SnWO₄ [I4₁md, tetragonal] by PBE (remark: doubtful: the cell and its end members may not have kept one structure) -> enthalpy of mixing ΔH_mix from the P42/mnm end members SnO₂ and WO₂ 59.87 meV per atom
SnW3O8 [Immm] by LAK (remark: doubtful: it includes the strain energy of another functional's geometry) -> enthalpy of mixing ΔH_mix from the P42/mnm end members SnO₂ and WO₂ 93.66 meV per atom